crystal	symmetry	system	functional	compression modulus [GPa]
orthorhombic Tm2UO6	Immm	-	r2SCAN	210
hexagonal YCo3B2	P6/mmm	non-spin-polarized	r2SCAN	221
LuFeB4	Cmmm	-	r2SCAN	208
TaRu3C	Pm-3m	-	PBEsol	320